Simulation summary

Q: What does r²SCAN+rVV10 give for the reaction O-[C2H5]* + MoO2Cl2 → O-MoOCl2(O[C2H5])* at a full inhibitor layer of iodoethane (bound by EtI + H* → C2H5* + HI; 4.5 per nm²), less one molecule per cell, on amorphous Al2O3 with 7.2 OH per nm² (1.11 nm² cell) (remark: one patch of a glass that a learned potential made; the slab has a lower form)?
A: The shorter active C-O distance in the transition state is 2.39 Å, the longer forming-or-breaking C-O distance at the TS is 2.40 Å and the Mo–O distance of the forming or breaking bond in the activated complex is 1.93 Å.